First-principles data

When monoclinic Sr2YPtO6 (strontium yttrium platinum oxide) (space group P21/c) is calculated with DFT-r2SCAN, the average Sr Bader charge is 1.62 e, the average Y Bader charge is 2.18 e, the average Pt Bader charge is 1.83 e and the average O Bader charge is -1.21 e.
We ran DFT-r2SCAN on CaY3Si8 (space group P-4m2) and found that its reflectivity for light of wavelength 450 nm is 52 %, its reflectivity for light of wavelength 550 nm is 58 %, its reflectivity for light of wavelength 633 nm is 59 % and its reflectivity for light of wavelength 650 nm is 59 %.
When tetragonal Ca2Ni3GaAs4 (calcium nickel gallium arsenide) (space group P-4m2) is calculated with DFT-r2SCAN, the ΔE_f is -0.6 eV atom⁻¹.
When tetragonal intermetallic Ag9Zn2In (space group P4/mmm) is calculated with DFT-r2SCAN, the density of states at the Fermi level is 0.28 per eV per atom.
We ran DFT-HSE06 on RbBaPuO4 (space group I4mm) and found that its theoretical band-gap energy is 2.8 eV.
When Pd8AuAl2 (space group C2/m) is calculated with DFT-r2SCAN, the Pd 4d electron count per atom (filled states) is 9.4, the Pd 4d-band center vs. E_F (occupied states) is -2.72 eV, the Au 5d electron count per atom (filled states) is 9.7, the Au 5d-band center vs. E_F (occupied states) is -4.16 eV, the Al 3p electron count per atom (filled states) is 1.9 and the Al 3p-band center vs. E_F (occupied states) is -4.06 eV.
When monoclinic intermetallic Hf2CuAl3 (space group Cm) is calculated with DFT-r2SCAN, the Drude plasma frequency is 3.46 eV, the rms Fermi velocity ⟨v_F²⟩^(1/2) is 4.77 ×10⁵ m/s, the ρ·λ is 21.2 ×10⁻¹⁶ Ω m², the min. plasma freq. is 2.63 eV, the ω_p,max is 4.52 eV and the best-axis ρλ is 13.7 ×10⁻¹⁶ Ω m².
We ran DFT-r2SCAN on orthorhombic Rb3IO4 (space group Imm2) and found that its iodine electric field gradient (V_zz) is -43.1 ×10²¹ V/m², its asymmetry parameter of the electric field gradient at I is 0.15, its I quadrupolar coupling constant C_Q (absolute value) is 717 MHz and its highest pure quadrupole resonance frequency of iodine is 214 MHz.
We ran r²SCAN+U+rVV10 on monoclinic Tl2AgVCl6 (thallium silver vanadium chloride) (space group C2/m) and found that its electron effective mass along [010] is 3.7 m_0 and its electron effective mass at 12° from [101] is 38 m_0.
We ran DFT-r2SCAN on CuAl2-type Ta2Ni (space group I4/mcm) and found that its D(E_F) with spin-orbit interaction is 0.88 per eV per atom and its cohesion energy calculated with SO coupling is 6.79 eV atom⁻¹.
When LaB2O4Cl (space group P-1) is calculated with DFT-HSE06, the theoretical direct band gap is 6.66 eV and the theoretical band-gap energy (incl. SOC) is 6.61 eV.
When Ni2RhP (space group Cmcm) is calculated with DFT-r2SCAN, the compression modulus is 236 GPa.